Computed values

Crystal	Case	Theory	Remark	Thermochemical threshold energy at 0 K [eV]
the gas-phase dissociative ionization e⁻ + CHF2CHF → CHF2⁺ + CHF + 2 e⁻	parent molecule: 1,2,2-trifluoroethyl radical	B2GP-PLYP-D3(BJ)//ωB97X-D3(BJ)	not checked against measurements	12.49